First-principles data

crystal; symmetry; system; functional; remark; substitution energy [eV]
chalcopyrite ZnSnP2; I-42d; N substituting for P, 1 in 16; r2SCAN; -; 1.29
Fe1 O8 Rb1 S2; P-3; F_O (4-fold site), 1 in 24; r2SCAN; not the ground state; -0.21
wolframite-type MgWO4; -; As_W, 1 in 8; PBEsol; doubtful: two programs disagree under PBEsol; 6.01
Hf2O; Pnnm; N substituting for O, 1 in 8; r2SCAN+D3(BJ); -; 1.52
As2 Cu1 Lu1; P4/nmm; Au_Cu, 1 in 8; vdW-DF-cx; doubtful: it includes the strain energy of another functional's geometry; 0.44
La2InGa; P4/mmm; Cu substituting for Ga, 1 in 8; r2SCAN+SOC; doubtful: it includes the strain energy of another functional's geometry; 1.09
chalcopyrite AgInTe2; -; Hf_Ag, 1 in 10; r2SCAN; doubtful; 1.33
Cu2 Ge1 Mn1 S4; I-42m; Cd_Cu, 1 in 8; HSE06; doubtful: it includes the strain energy of another functional's geometry; 1.08
C1 N3 Nb1 W3; Cm; Sb_W (next to 1 C and 5 N), 1 in 9; PET-OMAD-S (machine-learned potential); -; 3.68
Mg3 O8 V2; Cmce; Cr_Mg (site 1 of 2), 1 in 6; r2SCAN; -; 2.15
CaF2-type CoSi2; -; Ge_Co, 1 in 8; r2SCAN; -; 2.57
Cr3Si-type Mo3Pt; -; vanadium-for-Mo substitution, 1 in 24; rMS-RPBEl; doubtful: it includes the strain energy of another functional's geometry; -0.51
La2ZnN2; I4/mmm; Al substituting for Zn, 1 in 5; PBEsol; -; -0.82
Al1 As6 Ga2 In3; P2; Mg_In (site 2 of 2), 1 in 6; HSE06; -; 0.45
In3 S4; I4_1/amd; Na_In (6-fold site), 1 in 12; MACE-MPA-0 (machine-learned potential); -; -2.29
1T-NbS2; -; N_S, 1 in 18; OFR2; doubtful: it includes the strain energy of another functional's geometry; 0.61